First-principles data

r²SCAN run on wurtzite AlN with Zn on 16.7% of the cation sites and Zr on 16.7% of the cation sites, (0001) film at -3% biaxial strain, one quasi-random Al32Zn8Zr8N48 cell (remark: not checked against measurements) finished: v_L along c at constant D = 8.97 km s⁻¹
rev-vdW-DF2//r2SCAN+rVV10 run on TiN(111) covered by a complete O layer continuing the N sublattice, with H on one third of the O atoms, bis(ethylcyclopentadienyl)ruthenium adsorbed, surface cell area 0.93 nm² (remark: not checked against measurements; crowded by its periodic images) finished: molecular ΔE_ads (negative for binding) = -1.13 eV